Task: estimate the r²SCAN result for CuRu₃Al₂ (No. 164) (remark: without LO-TO splitting).
Answer: top optical phonon 350 cm-1

Task: estimate the PET-OMAD-S (machine-learned potential) result for c-boron nitride (pressure: 20 GPa).
Answer: longitudinal speed of sound in a polycrystal 15.80 km/s, transverse speed of sound in a polycrystal 9.856 km/s and elastic Debye temperature 1824 K
As measured, BN (zinc blende, F-43m) at ambient pressure has a longitudinal speed of sound of 16420 m/s (average calculated from measured elastic moduli) and a transverse speed of sound of 10780 m/s, or 10.78 km/s (average calculated from measured elastic moduli). As measured, BN (zincblende, F-43m) at ambient pressure has a Debye temperature of 1700 K.

Task: estimate the revPBE result for Ag (Fm-3m) (+1.5% biaxial strain in the (001) plane).
Answer: resistivity times mean free path, ρλ (in the basal plane) 8.795 10⁻¹⁶ Ω m² and resistivity times mean free path, ρλ (along c) 8.847 10⁻¹⁶ Ω m²

Q: What does PET-OMat-S (machine-learned potential) give for SiGe (P-3m1) (+3% biaxial strain in the (0001) plane)?
A: The volume is 23.1 Å³/atom.